Calculated properties

## CdI2-type MgI2
PBE+D3 results
computed lowest direct bandgap: 3.732 eV